DFT results

## gas-phase dissociative ionization e⁻ + SnMe3(OSiMe3) → SnMe3⁺ + OSiMe3 + 2 e⁻
PBE0-D3(BJ)//ωB97X-D3(BJ) results
remark: not checked against measurements
thermodynamic threshold energy at 0 K: 10.46 eV

## the gas-phase dissociative electron attachment e⁻ + AlH2(SiMe3) → AlH(SiMe3)⁻ + H
B2GP-PLYP-D3(BJ)//ωB97X-D3(BJ) results
remark: not checked against measurements
thermodynamic threshold energy at 0 K: 2.27 eV

## gaseous CoOI2, name: diiodooxocobalt
PBE0-D3(BJ)//ωB97X-D3(BJ) results
remark: not checked against measurements; the double hybrid and the other functionals disagree; a ground state's spin is unsure; an electronic state is unsure
vertical IP: 9.02 eV

## LaOs<sub>2</sub>Si<sub>2</sub> (space group #139), r2SCAN structure
PBEsol + Boltzmann transport with a constant mean free path results
remark: not checked against measurements
relative resistivity change in a transverse magnetic field (orbital effect, averaged over three axes, B times mean free path of 100 T nm): 1.0 %
relative resistivity change in a transverse magnetic field (orbital effect, averaged over three axes, B times mean free path of 1000 T nm): 25 %
three-axis-averaged longitudinal orbital magnetoresistance at Bλ = 100 T·nm: 0.39 %
three-axis-averaged longitudinal orbital magnetoresistance at Bλ = 1000 T·nm: 5.3 %

## the reaction Hf(NH2)Cl3* + H* → Hf(NH2)Cl2* + HCl* on Hf/N-terminated HfN(100)
r2SCAN+rVV10//rev-vdW-DF2 results
remark: the same calculation in rev-vdW-DF2 missed its lab check; the program warned about an electronic state; freeing the products takes more than this barrier; a much lower path may exist; probably too high; only an estimate, as no saddle converged; a reactant or product has no intact minimum
activation barrier from reactants adsorbed at infinite separation: 3.34 eV

## Sn substituting for one Si atom at a depth of 2.5 Å in Si-terminated tetragonal MoSi<sub>2</sub>(112)
rev-vdW-DF2 results
remark: this method missed its lab check on pure metals
formation energy of substitutional Sn on the Si site (relative to bulk solid α-Sn and Si): 2.11 eV
segregation energy relative to the equivalent site 4.4 Å below the surface (negative if this site is favored): 0.32 eV

## NiCl/NiSi(010) (Ni/Si-terminated, axis convention b < a < c)
r2SCAN+rVV10//rev-vdW-DF2 results
remark: the same calculation in rev-vdW-DF2 missed its lab check
E<sub>form</sub> (ref. Ni(s), HCl(g), H<sub>2</sub>(g)): -1.76 eV

## Si at the Σ5 (210)[001] symmetric tilt grain boundary in bcc Mo, substituting for Mo, 1.13 solute atoms per nm²
r²SCAN results
nearest-neighbour Si–Mo spacing (minimum): 2.48 Å
Bader partial charge on the Si solute: -0.65 e
change in grain boundary normal expansion with respect to the clean boundary: -0.03 Å

## aqueous conversion of [Ca(NO3)(H2O)6]⁺ (distorted dodecahedral, singlet, ligand bound by 2 O) to [Ca(NO3)(H2O)7]⁺ (dodecahedral, singlet, ligand bound by 1 O), balanced by liquid water; ligand, in any protonation state: nitrate
r2SCAN-D4/SMD//B3LYP-D4 with no outer waters results
remark: not checked against measurements
standard-state Gibbs free energy change (25 °C): 7.3 kJ mol⁻¹

## clean monoclinic HfO<sub>2</sub>(001), ordered monolayer of the amine C10H6F17N (R-NH2 → RNH2*, R = 1H,1H,2H,2H-perfluorodecyl), 1.9 molecules per nm², 1 per cell
optB88-vdW on rev-vdW-DF2 geometries results
remark: not checked against measurements
SAM formation energy per molecule vs the unfunctionalized surface and gas-phase precursor (negative if exothermic): -2.67 eV

## α-cristobalite SiO<sub>2</sub>(101) surface with 4.9 single silanol groups per nm², Hf atom (in BCl3HHfO2; bonded to 2 O and 3 Cl, and to O of the surface) of the adsorbed product of the step B-O-H* + HfCl4 → B-O-HfCl3* + HCl (earlier: BCl3 binds at O-H and loses Cl as HCl, then H2O replaces the grafted group's Cl with OH, releasing HCl (twice)), coverage 0.61 per nm²
HSE06 ΔSCF on r2SCAN+rVV10 geometries results
remark: not checked against measurements; the product may have lower forms; less sure for a transition metal in a compound
Hf 4f7/2 XPS peak shift in binding energy, referenced to Hf with 4 bonded Cl neighbours in HfCl<sub>4</sub> vapour: -1.28 eV

## the first transition state in the aqueous cleavage of the Si-O bond of Si(OSiH3)2(OH)-OSiH3 (a cluster model of SiO2) by H3PO4 with H3O⁺, 3 further explicit waters, etchant at 1 mol/L, its parts already together, associative path; at this point: Si-O forms
ωB97M-V/SMD//B3LYP-D4 results
Wiberg index of the scissile Si–O bond to the leaving group: 0.73
IAO atomic charge at the Si centre: 1.89 e
q<sub>IAO</sub>(leaving O): -1.00 e
Si-O Wiberg bond order (forming bond): 0.26